First-principles data

LAK with a full core hole on r²SCAN geometries run on amorphous In-Ga-Zn oxide (In:Ga:Zn = 2:1:1), O atom (of those within 4 Å) whose 1s level changes most at an O vacancy (charge +2) (remark: such values missed their lab check; a learned potential made the glass; some sites aren't minima in HSE06; some sites include a lasting rearrangement of the glass) finished: 1σ spread in the O K-edge centroid shift across 34 sites = 0.25 eV, O K-edge absorption centroid shift relative to the same atom without the defect, averaged over the 4 sites coordinated by 2 In and 1 Ga = -0.17 eV, O K-edge XAS centroid shift versus the same atom in the defect-free cell, averaged over 4 sites with 2 In, 1 Ga and 1 Zn neighbours = -0.10 eV, O K-edge absorption centroid shift relative to the same atom without the defect, averaged over the 3 sites coordinated by 2 In and 2 Zn = -0.11 eV, O K-edge absorption centroid shift relative to the same atom without the defect, averaged over the 3 sites coordinated by 3 In and 1 Ga = -0.33 eV, O K-edge XAS centroid shift versus the same atom in the defect-free cell, averaged over 6 sites with 1 In, 1 Ga and 1 Zn neighbours = 0.08 eV
r²SCAN with half a core hole run on a-InGaZnO (In:Ga:Zn = 2:3:1), O atom (of those within 4 Å) whose 1s level changes most at an O vacancy (charge 0) (remark: such values missed their lab check; a learned potential made the glass; some sites may ionize in a larger cell; some sites include a lasting rearrangement of the glass) finished: 1σ spread in the O K-edge centroid shift across 32 sites = 0.28 eV, O K-edge absorption centroid shift relative to the same atom without the defect, averaged over the 6 sites coordinated by 2 In and 1 Ga = -0.06 eV, O K-edge XAS centroid shift versus the same atom in the defect-free cell, averaged over 3 sites with 2 In, 1 Ga and 1 Zn neighbours = 0.05 eV, O K-edge absorption centroid shift relative to the same atom without the defect, averaged over the 3 sites coordinated by 3 In and 1 Zn = -0.12 eV, O K-edge absorption centroid shift relative to the same atom without the defect, averaged over the 5 sites coordinated by 1 In and 2 Ga = -0.14 eV, O K-edge XAS centroid shift versus the same atom in the defect-free cell, averaged over 4 sites with 1 In, 1 Ga and 1 Zn neighbours = -0.19 eV